Ge4SeS3 (P-1), B on S's site, an ordered alloy, on the 2i site with 3 Ge neighbours at a mean 2.43 Å by HSE06 (remark: this charge state isn't settled) -> shortest B–Ge bond length, q = -1 2.07 Å, Δr(B) from the lattice site, q = -1 0.26 Å, shortest B–Ge bond length, q = -3 2.09 Å, Δr(B) from the lattice site, q = -3 0.19 Å